First-principles data

The etch step (*O)ZrF3 + HCl(g) → *OH + ZrClF3(g) (HCl breaking the last Zr-O back bond; once the site has reacted with 2 HF; Zr in place of the reacting Si atom; the site also has a dative bond to *OH) on hydroxylated (101) face of α-cristobalite (SiO2) bearing 4.9 Q³ silanols per nm² (computational cell spanning 1.63 nm² in the surface plane) was studied in r2SCAN+rVV10 (remark: this method missed its lab check on barriers), where its activation energy from the adsorbed state equals 0.33 eV, its transition-state energy relative to the separated reactants equals -0.05 eV, its reverse barrier height measured from the adsorbed product state equals 0.33 eV and its overall barrier height (greatest energy of any state above any preceding one, desorption steps included) equals 1.48 eV.